DFT results

Formula; Space group; Theory; Remark; Magnetic moment [μ_B/atom]
TiCuLa2O6; P21/m, monoclinic; r2SCAN; -; 0.00
ZnCuI3; Cm, monoclinic; r2SCAN+rVV10; -; 0.00
BaTeF8; I-4, tetragonal; r2SCAN; -; 0.00
Be3Ru2Hf; P6/mmm, hexagonal; PBE; -; 0.00
ScLiK2F6; P-3m1, trigonal; r2SCAN0; -; 0.00
GaRuNiSc6; Immm, orthorhombic; r2SCAN; -; 0.00
SbSiI7; P-3, trigonal; r2SCAN+rVV10; -; 0.00
Bi2CoCe6; P21/c, monoclinic; r2SCAN; -; 1.16
β-Er2Si2O7; -; r2SCAN; 4f moments left out; 0.00
AgCu5I6; P3m1; r2SCAN+rVV10; -; 0.00
Ir3Ta2Hf3; P63/mcm, hexagonal; PBEsol; -; 0.00
ZnSeO3; Pnma, orthorhombic; HSE06; -; 0.00
MnLi3F6; C2/m, monoclinic; r2SCAN+U; the magnetic order is undecided; 0.00
Rh14B5; Cm, monoclinic; r2SCAN; -; 0.20
Al3NaP2S2; P-4m2, tetragonal; r2SCAN; -; 0.00
RuMnBa2O6; R-3m, rhombohedral; r2SCAN; -; 0.10
double perovskite TiCoPr2O6; -; r2SCAN+U; 4f moments left out; 0.00
SrGe3; I4/mmm, tetragonal; r2SCAN; -; 0.00
Zr2TiO3; P-62m; r2SCAN+U; the magnetic order is undecided; 0.00
Y2CaI6; C2/m, monoclinic; r2SCAN; the magnetic order is undecided; 0.22
Ag2WBr6; C2/m; r2SCAN+rVV10; the magnetic order is undecided; 0.22
InSBr; P21/c; r2SCAN; -; 0.00
TiZrPb2O6; I4mm, tetragonal; r2SCAN+rVV10; -; 0.00
MAX-phase GaNb2C; -; r2SCAN; -; 0.00